Crystal  Symmetry  System  Functional  Result
HfCuGe  P63/mmc, hexagonal  -  r²SCAN  density of states within about 0.2 eV of the Fermi level 0.325 states/eV per atom
AlNbO4  Cmmm, orthorhombic  ε_biax = -1% in the (100) plane  HSE06  longest distance from Al to its first shell of neighbours 1.919 Å; strain normal to the (100) plane 0.212 %